1. (-111)-oriented monoclinic HfO2 after surface hydroxylation (2.3 × 10¹⁴ terminal and 2.3 × 10¹⁴ bridging OH groups/cm²), surface O atom (bonded to H and Hf, and to Si of the adsorbate; 0.2 Å above the adsorbate-free surface's top heavy atom) beside intact adsorbed SiH2, surface concentration Γ = 0.76 nm⁻²: r2SCAN on r2SCAN+rVV10 geometries Bader charge on O in the ground state -1.46 e, Bader charge of O with the core hole (hole charge included) -0.90 e